DFT results

- dried amorphous SiO2, with strained, exposed Si and 1.4 free OH per nm², reaction O-H* + GeH4 → O-GeH3* + H2, 1.45 nm² cell, gas at 10 Pa: transition-state theory on r²SCAN+rVV10 (remark: this method missed its lab check on sticking probabilities; one patch of a glass that a learned potential made; the slab has a lower form; with estimated vibrations) log10 of the prefactor of the reaction from the adsorbed state in s⁻¹ at 250 °C 11.0, log10 of the rate constant from the adsorbed state in s⁻¹ at 250 °C -6.5
- clean Ru(0001) surface, reaction Hf(NEtMe)4 → Hf(NEtMe)3* + NEtMe* (Hf(NEtMe)4 = tetrakis(ethylmethylamido)hafnium) at a full inhibitor layer of 3-hexyne (bound by hexyne → C6H9* + ½ H2; 3.2 per nm²), less one molecule per cell,, lateral cell area 1.57 nm², under 10 Pa of gas: transition-state theory on r²SCAN+rVV10 (remark: not checked against measurements; a structure isn't fully relaxed; from a constrained structure, not a true saddle; with estimated vibrations) log10 of the prefactor of the reaction from the adsorbed state in s⁻¹ at 250 °C 9.7, log10 of the rate constant from the adsorbed state in s⁻¹ at 250 °C -10.0
- clean Cu(111) surface, reaction Si2Cl6 → Si2Cl5* + Cl* at a full inhibitor layer of butanethiol (bound by BuSH → C4H9S* + ½ H2; 6.1 per nm²), less one molecule per cell,, lateral cell area 1.48 nm², under 10 Pa of gas: transition-state theory on r²SCAN+rVV10 (remark: not checked against measurements; the inhibitors move aside, over an unknown barrier; with estimated vibrations) log10 of the prefactor of the reaction from the adsorbed state in s⁻¹ at 400 °C 13.0, log10 of the rate constant from the adsorbed state in s⁻¹ at 400 °C -0.2
- amorphous Al2O3 with 7.2 OH per nm², reaction [C4H10N]* + MoO2Cl2 → Cl* + [C4H10N]MoO2Cl at a full inhibitor layer of butylamine (bound by BuNH2 + OH* → C4H10N* + H2O; 3.6 per nm²), 1.11 nm² cell, gas at 10 Pa: transition-state theory on r²SCAN+rVV10 (remark: not checked against measurements; from a constrained structure, not a true saddle; one patch of a glass that a learned potential made; the slab has a lower form; with estimated vibrations) log10 of the prefactor of the reaction from the adsorbed state in s⁻¹ at 400 °C 13.2, log10 of the rate constant from the adsorbed state in s⁻¹ at 400 °C 1.6
- amorphous HfO2 with 6.7 OH per nm², reaction O-H* + Ru(EtCp)(NC4H4) → O-Ru(NC4H4)* + EtCpH (Ru(EtCp)(NC4H4) = (ethylcyclopentadienyl)(pyrrolyl)ruthenium), 1.19 nm² cell, gas at 10 Pa: transition-state theory on r²SCAN+rVV10 (remark: this method missed its lab check on sticking probabilities; one patch of a glass that a learned potential made; with estimated vibrations) log10 of the prefactor of the reaction from the adsorbed state in s⁻¹ at 250 °C 12.4, log10 of the rate constant from the adsorbed state in s⁻¹ at 250 °C -9.6
- clean Mo(110) surface, reaction [O]* + Mo(CO)6 → [O]Mo(CO)5* + CO at a full inhibitor layer of butanoic acid (bound by nPrCOOH → C4H7O* + O* + ½ H2; 3.9 per nm²), less one molecule per cell,, lateral cell area 1.54 nm², under 10 Pa of gas: transition-state theory on r²SCAN+rVV10 (remark: not checked against measurements; from a constrained structure, not a true saddle; with estimated vibrations) log10 of the prefactor of the reaction from the adsorbed state in s⁻¹ at 250 °C 13.1, log10 of the rate constant from the adsorbed state in s⁻¹ at 250 °C 3.4
- clean TiN(100), reaction [C5H7O2]* + WF6 → F* + [C5H7O2]WF5* at a full inhibitor layer of acetylacetone (enol) (bound by Hacac → C5H7O2* + ½ H2; 3.4 per nm²), less one molecule per cell,, lateral cell area 1.78 nm², under 10 Pa of gas: transition-state theory on r²SCAN+rVV10 (remark: not checked against measurements; from a constrained structure, not a true saddle; its electronic state is in doubt; the adsorbed precursor is ionized, so this holds only at about one per cell; with estimated vibrations) log10 of the prefactor of the reaction from the adsorbed state in s⁻¹ at 400 °C 12.1, log10 of the rate constant from the adsorbed state in s⁻¹ at 400 °C 8.5
- amorphous WO3 with 4.1 OH per nm² (a model of tungsten's native oxide), reaction butanal → butanal* (bound by its C and its O), 1.46 nm² cell, gas at 10 Pa: transition-state theory on r²SCAN+rVV10 (remark: this method missed its lab check on sticking probabilities; a higher saddle may lie on the way; an unconfirmed saddle; from a constrained structure, not a true saddle; one patch of a glass that a learned potential made; with estimated vibrations) log10 of the prefactor of the reaction from the adsorbed state in s⁻¹ at 250 °C 11.4, log10 of the rate constant from the adsorbed state in s⁻¹ at 250 °C 2.3
- amorphous Si3N4 with 4.3 NH2 and 4.3 NH per nm², reaction [C11H19O2]* + Ru(EtCp)2 → EtCp* + [C11H19O2]Ru(EtCp) (Ru(EtCp)2 = bis(ethylcyclopentadienyl)ruthenium) at a full inhibitor layer of 2,2,6,6-tetramethyl-3,5-heptanedione (enol) (bound by Hthd + NH2* → C11H19O2* + NH3; 1.7 per nm²), 1.16 nm² cell, gas at 10 Pa: transition-state theory on r²SCAN+rVV10 (remark: not checked against measurements; from a constrained structure, not a true saddle; its edge-sharing tetrahedra may be unusually reactive; one patch of a glass that a learned potential made; the slab has a lower form; with estimated vibrations) log10 of the prefactor of the reaction from the adsorbed state in s⁻¹ at 250 °C 12.9, log10 of the rate constant from the adsorbed state in s⁻¹ at 250 °C -88.3
- hydroxylated monoclinic ZrO2(-111), with 4.5 bridging OH per nm², reaction O-H* + Hf(NMe2)4 → O-Hf(NMe2)3* + HNMe2 (Hf(NMe2)4 = tetrakis(dimethylamido)hafnium) at a full inhibitor layer of bis(dimethylamino)dimethylsilane (bound by SiMe2(NMe2)2 + H* → SiC4H12N* + C2H7N; 2.3 per nm²), 1.33 nm² cell, gas at 10 Pa: transition-state theory on r²SCAN+rVV10 (remark: not checked against measurements; from a constrained structure, not a true saddle; the reference layer relaxed to a lower form; with estimated vibrations) log10 of the prefactor of the reaction from the adsorbed state in s⁻¹ at 250 °C 7.1, log10 of the rate constant from the adsorbed state in s⁻¹ at 250 °C -43.0
- bare W(110), reaction [C7H5O]* + Hf(NMe2)4 → NMe2* + [C7H5O]Hf(NMe2)3* (Hf(NMe2)4 = tetrakis(dimethylamido)hafnium) at a full inhibitor layer of benzaldehyde (bound by benzaldehyde → C7H5O* + ½ H2; 2.0 per nm²), 1.48 nm² cell, gas at 10 Pa: transition-state theory on r²SCAN+rVV10 (remark: not checked against measurements; an unconfirmed saddle; with estimated vibrations) log10 of the prefactor of the reaction from the adsorbed state in s⁻¹ at 250 °C 13.1, log10 of the rate constant from the adsorbed state in s⁻¹ at 250 °C 4.4
- Si(110) slab with one H adsorbed on each Si atom of the top layer, reaction Si-H* + SiH3Cl → Si-SiH2Cl* + H2, lateral cell area 1.25 nm², under 10 Pa of gas: transition-state theory on r²SCAN+rVV10 (remark: this method missed its lab check on sticking probabilities; with estimated vibrations) log10 of the prefactor of the reaction from the adsorbed state in s⁻¹ at 250 °C 11.7, log10 of the rate constant from the adsorbed state in s⁻¹ at 250 °C -8.4